With AMSET without the carriers' screening of phonons (r2SCAN's bands fitted to HSE06's, with spin-orbit coupling), we obtain for orthorhombic ZnSnN2 [Pna21] a μn at 300 K from AMSET of 2114 cm²/Vs, an AMSET power factor at 300 K and optimal electron doping of 5.2 μW/(cm K²), an n-type Seebeck coefficient S (10¹⁹ cm⁻³, 300 K, AMSET) of -72 μV K⁻¹, a peak dimensionless figure of merit for electron carriers at 300 K with an assumed phonon thermal conductivity κph of 0.15, an AMSET electron mobility along the second-best axis at 300 K of 2077 cm²/Vs and a Fröhlich scattering rate for electrons in the pristine material at 300 K of 5.1 per ps. When ZnSnN2 (amorphous) is measured, the electron mobility is 0.988 cm²/(V s) (film, Hall mobility, n-type, annealed at 300 °C, X-ray amorphous with 5-10 nm crystallites, Hall effect). With AMSET without the carriers' screening of phonons (r2SCAN's bands fitted to HSE06's, with spin-orbit coupling), we obtain for As1 Cd1 Ge1 P1 [#24] a μn at 300 K from AMSET of 3570 cm²/Vs, an AMSET power factor at 300 K and optimal electron doping of 8.8 μW/(cm K²), an n-type Seebeck coefficient S (10¹⁹ cm⁻³, 300 K, AMSET) of -62 μV K⁻¹, a peak dimensionless figure of merit for electron carriers at 300 K with an assumed phonon thermal conductivity κph of 0.22, an AMSET electron mobility along the second-best axis at 300 K of 3398 cm²/Vs and a Fröhlich scattering rate for electrons in the pristine material at 300 K of 5.6 per ps. Calculations on chalcopyrite cadmium silicon diarsenide [#122] with AMSET without the carriers' screening of phonons (r2SCAN's bands fitted to HSE06's, with spin-orbit coupling) yield a μn at 300 K from AMSET of 2180 cm²/Vs, an AMSET power factor at 300 K and optimal electron doping of 8.1 μW/(cm K²), an n-type Seebeck coefficient S (10¹⁹ cm⁻³, 300 K, AMSET) of -64 μV K⁻¹, a peak dimensionless figure of merit for electron carriers at 300 K with an assumed phonon thermal conductivity κph of 0.21, an AMSET electron mobility along the second-best axis at 300 K of 1953 cm²/Vs and a Fröhlich scattering rate for electrons in the pristine material at 300 K of 8.2 per ps. With AMSET without the carriers' screening of phonons (r2SCAN's bands fitted to HSE06's, with spin-orbit coupling), we obtain for Rb2Te2 [P-62m] a μn at 300 K from AMSET of 36 cm²/Vs, an AMSET power factor at 300 K and optimal electron doping of 10.8 μW/(cm K²), an n-type Seebeck coefficient S (10¹⁹ cm⁻³, 300 K, AMSET) of -299 μV K⁻¹, a peak dimensionless figure of merit for electron carriers at 300 K with an assumed phonon thermal conductivity κph of 0.19, an AMSET electron mobility along the second-best axis at 300 K of 2 cm²/Vs and a Fröhlich scattering rate for electrons in the pristine material at 300 K of 171.7 per ps. Calculations on silicon monotelluride [#36] with AMSET without the carriers' screening of phonons (r2SCAN's bands fitted to HSE06's, with spin-orbit coupling) yield a μn at 300 K from AMSET of 241 cm²/Vs, an AMSET power factor at 300 K and optimal electron doping of 13.9 μW/(cm K²), an n-type Seebeck coefficient S (10¹⁹ cm⁻³, 300 K, AMSET) of -231 μV K⁻¹, a peak dimensionless figure of merit for electron carriers at 300 K with an assumed phonon thermal conductivity κph of 0.34, an AMSET electron mobility along the second-best axis at 300 K of 174 cm²/Vs and a Fröhlich scattering rate for electrons in the pristine material at 300 K of 22.6 per ps.